Computed values

## Ca2MgPt4Ge3 in P-4m2, -2% biaxial strain in the (110) plane
hybrid DFT (HSE06) results
calculated energy band gap: 0.0 eV

## Nb2La5O12 in C2/m, +2.25% [100] uniaxial strain, lateral dimensions fixed
DFT (r2SCAN) results
calculated energy band gap: 0.0 eV

## Ni7Fe2Mn5 in P4/mmm, (001) in-plane biaxial strain of +3.6%
DFT (r2SCAN) results
calculated energy band gap: 0.0 eV

## C13H11Br2N2Sb in Cm, at 2 GPa
BEEF-vdW results
calculated energy band gap: 2.0 eV